Calculations on the Nb_{Zr}–Sc_{Zr} center in monoclinic zirconium oxide (P2₁/c) (charge 0, atom: Nb with 7 O at 1.88 to 2.31 Å, part of the defect) with r2SCAN yield a ground-state q_Bader(Nb) of 2.81 e. With r2SCAN, we obtain for migration of the niobium interstitial in tetragonal TaTiN₂ (I4₁/amd) (atomically ordered alloy) a QTAIM (Bader) net atomic charge of Nb at the saddle point of 1.17 e, a local magnetic moment on Nb in the transition state of 0 μB, a transition-state relaxation volume of 26.1 Å³, a minimum Nb-N distance at the transition state of 2.04 Å and a minimum Nb-Ti distance at the transition state of 2.25 Å.